r2SCAN meta-GGA gives Sr₆ZrO₈ (111) (space group Fm-3m, No. 225) (remark: on (111), C next to Sr, H to O and Sr) a ΔE‡_diss(CH₄*, r²SCAN) of 0.42 eV and a transition-state (TS) energy for CH₄ splitting at the r2SCAN level of 0.13 eV.